First-principles data

PET-MAD-S 1.6 (machine-learned potential) run on SrSnSe2 in Cm finished: formation energy = -1.42 eV/atom
RPA@r²SCAN run on AgPbIrH6 in P3m1 finished: formation energy = 0.16 eV/atom
TM run on AuGaTe2 in P1 (remark: doubtful: it includes the strain energy of another functional's geometry) finished: formation energy = -0.13 eV/atom
rVV10 run on Sn3Se3S2Te in P1 finished: formation energy = -0.32 eV/atom
SevenNet-0 (machine-learned potential) run on K3H2F in I4/mmm finished: formation energy = -1.02 eV/atom
optPBE-vdW run on Sc2B in P-3m1 finished: formation energy = -0.05 eV/atom
N12 run on SrZnInAl2 in Imm2 finished: formation energy = -0.20 eV/atom
HSE run on Cs2RbInF4 in P2/m finished: formation energy = -2.39 eV/atom
HSE run on SrAuSb in P-6m2 finished: formation energy = -0.94 eV/atom
LDA run on NiCu2Ag2 in Cm (remark: doubtful: it includes the strain energy of another functional's geometry) finished: formation energy = 0.16 eV/atom
vdW-DF2 run on NbTiGe in I4/mmm (remark: doubtful: it includes the strain energy of another functional's geometry) finished: formation energy = -0.26 eV/atom
optB86b-vdW run on Mg4PtZnGe2 in P-6m2 (remark: doubtful: it includes the strain energy of another functional's geometry) finished: formation energy = -0.25 eV/atom
HSE run on BAl6N6As in R3m finished: formation energy = -1.01 eV/atom
vdW-DF2 run on LiSc2NbO6 in R3 (remark: doubtful: it includes the strain energy of another functional's geometry) finished: formation energy = -3.39 eV/atom
optB88-vdW run on ScSnSbTe4 in R3m finished: formation energy = -0.59 eV/atom
GGA-PBEsol run on InGa5NP4As in R3 finished: formation energy = -0.29 eV/atom
PET-OMAD-S (machine-learned potential) run on Al3NPAs in P3m1 finished: formation energy = -0.50 eV/atom
r²SCAN run on B4P2AsSb in P3m1 finished: formation energy = -0.06 eV/atom
r²SCAN run on TaAu in Cmme finished: formation energy = -0.11 eV/atom
rSCAN run on Rb2AuCl in Fm-3m finished: formation energy = -1.18 eV/atom
SCAN run on VSe4 in P4/mcc (remark: doubtful: it includes the strain energy of another functional's geometry) finished: formation energy = -0.40 eV/atom
HSE run on FeSi-type rhenium monosilicide finished: formation energy = -0.36 eV/atom [experiment: formation enthalpy -0.273 eV/atom (298 K)]
HSE run on Nb3GaC2 in P63/mmc finished: formation energy = -0.72 eV/atom
r²SCAN run on Mg2HgO3 in Cmcm finished: formation energy = -1.93 eV/atom